cubic Ir2 Li1 Si1 [#225]
functional: r2SCAN meta-GGA
bulk modulus: 253 GPa

SrY2Se2S2 [P2/m], 1 + 1 superlattice
functional: HSE06 hybrid DFT
volume: 28.8 Å³ per atom

tetragonal As1 Au2 K1 [#122]
functional: r2SCAN meta-GGA
density: 6.585 g/cm³
mean distance to the nearest neighbour: 2.721 Å
lattice constant a: 5.713 Å
lattice constant c: 15.70 Å
mean distance from As to its 4 nearest neighbours: 2.439 Å

triclinic Al1 Ga1 In1 N4 Sc1 [#1], superlattice with a 2 + 2 repeat
functional: r2SCAN meta-GGA
density: 5.062 g/cm³
mean distance to the nearest neighbour: 1.962 Å
lattice constant a: 5.273 Å
lattice constant b: 5.819 Å
lattice constant c: 6.682 Å
mean distance from Sc to its 4 nearest neighbours: 2.106 Å

trigonal Co2 Mg1 Si1 Sn1 Zn3 [#156], superlattice with a 2 + 2 repeat
functional: DFT (PBEsol)
formation energy: -0.12 eV per atom

orthorhombic Ni1 Rh1 Y2 [#51], superlattice with a 1 + 1 repeat
functional: SevenNet-0 (machine-learned potential)
volume: 22.2 Å³ per atom

Se1 Zn1
functional: PBEsol+D3(BJ)
hole mass (harmonic mean over directions): 0.228 m_e
expt.: hole mass = 0.6 m_e (density-of-states)

tetragonal Al1 Mo1 Nb1 W1 [#123], superlattice with a 1 + 1 repeat
functional: PET-MAD-S 1.6 (machine-learned potential)
volume: 15.9 Å³ per atom

Hf2Ti2PdCu [Cmmm], 1 + 1 superlattice
functional: MACE-MPA-0 (machine-learned potential)
shear modulus (Hill average): 43.21 GPa
Young's modulus (Hill average): 115.8 GPa
highest zone-centre vibration of the computed cell: 231.7 cm⁻¹
Poisson's ratio (Hill average): 0.340
longitudinal speed of sound in a polycrystal: 4.256 km/s
transverse speed of sound in a polycrystal: 2.095 km/s

Pb3SnO [Pm-3m]
functional: r2SCAN meta-GGA
calculated band gap: 0.00 eV

rock-salt HgTe
functional: MGGAC
density of states within about 0.4 eV of the Fermi level: 0.476 states/eV per atom

tetragonal As1 B1 Si2 [#122]
functional: MS2
remark: doubtful: it includes the strain energy of another functional's geometry
formation energy: -0.07 eV per atom

tetragonal Al1 Cd1 Rh4 Ti1 Zn1 [#123], superlattice with a 1 + 1 repeat
functional: DFT (PBEsol)
density of states within about 0.4 eV of the Fermi level: 0.269 states/eV per atom

trigonal Al2 As1 Bi1 Cs2 H2 [#156], superlattice with a 2 + 2 repeat
functional: DFT (PBEsol)
formation energy: -0.33 eV per atom

trigonal Al4 Co4 Ga1 Ge1 [#164], superlattice with a 1 + 1 repeat
functional: rMGGAC
calculated band gap: 0.00 eV

tetragonal Ba1 Ge2 In1 Pt1 [#107]
functional: DFT (PBEsol)
calculated band gap: 0.00 eV

rhombohedral Eu1 K1 O2 [#166]
functional: MACE-MPA-0 (machine-learned potential)
volume: 17.4 Å³ per atom

BaSrCaSnO [Pmmm], 3 + 3 superlattice
functional: SG4
volume: 26.9 Å³ per atom

hexagonal In1 O3 Y1 [#194]
functional: mBJ
mean electron effective mass: 0.45 electron masses

cubic Al1 C1 Zr3 [#221]
functional: OFR2
remark: doubtful: the average over energy may be far from the value at the Fermi level itself, and can even change the other way
density of states within about 0.4 eV of the Fermi level: 0.505 states/eV per atom

monoclinic S2 Se2 V1 Zn2 [#5], superlattice with a 1 + 1 repeat
functional: DFT (PBEsol)
density of states within about 0.4 eV of the Fermi level: 0.317 states/eV per atom
spin polarisation near the Fermi level: 90.70 %
largest spin moment on one atom: 1.023 μB

cubic Cr4 Nb1 Ta1 [#216]
functional: PBEsol+DMFT
largest lasting moment of a d shell in the paramagnet: 0.217 μB
largest instantaneous moment of a d shell: 1.985 μB
mass enhancement of the quasiparticles: 1.238

tetragonal Si1 Ta1 Ti1 [#125], superlattice with a 2 + 2 repeat
functional: r2SCAN meta-GGA
density: 9.059 g/cm³
mean distance to the nearest neighbour: 2.578 Å
lattice constant a: 6.134 Å
lattice constant c: 10.01 Å
mean distance from Ta to its 15 nearest neighbours: 3.002 Å
mean distance from Ti to its 15 nearest neighbours: 2.989 Å

orthorhombic Cu5 Rh1 Ta2 [#38]
functional: vdW-DF
density of states within about 0.4 eV of the Fermi level: 0.730 states/eV per atom

MoAs [I41md]
functional: PET-MAD-S 1.6 (machine-learned potential)
formation energy: -0.24 eV per atom

tetragonal Ag1 Ga1 Se2 [#115]
functional: DFT-LDA
elastic constant C44: 27.00 GPa
Poisson's ratio (Hill average): 0.367
longitudinal speed of sound in a polycrystal: 3.971 km/s
transverse speed of sound in a polycrystal: 1.822 km/s
elastic Debye temperature: 213.2 K
expt.: Ag1 Ga1 Se2 (chalcopyrite, I-42d): Debye temperature = 156 K

orthorhombic In1 Ti2 [#63]
functional: DFT-LDA
remark: doubtful: it includes the strain energy of another functional's geometry
formation energy: -0.18 eV per atom

hexagonal Ge1 Ir2 Nb2 Si1 [#187]
functional: MS-PBEl
calculated band gap: 0.00 eV

trigonal C2 Mg2 Mo2 Ti1 Zr1 [#156], superlattice with a 2 + 2 repeat
functional: DFT (PBEsol)
density of states within about 0.4 eV of the Fermi level: 0.690 states/eV per atom

rhombohedral As1 Bi1 In1 P1 [#160], superlattice with a 1 + 1 repeat
functional: mTASK
density of states within about 0.4 eV of the Fermi level: 0.279 states/eV per atom

monoclinic O4 Sn1 Ti1 [#13], superlattice with a 1 + 1 repeat
functional: r2SCAN meta-GGA
onset of strong absorption (10 per μm): 3.616 eV
reflectance at 589 nm: 17.01 %
extinction coefficient at 589 nm: 0.000
refractive index at 193 nm: 2.140
extinction coefficient at 193 nm: 0.969

monoclinic Ag1 Co8 Fe1 [#10], superlattice with a 1 + 1 repeat
functional: DFT (PBEsol)
density of states within about 0.4 eV of the Fermi level: 1.042 states/eV per atom
spin polarisation near the Fermi level: -65.03 %
largest spin moment on one atom: 2.640 μB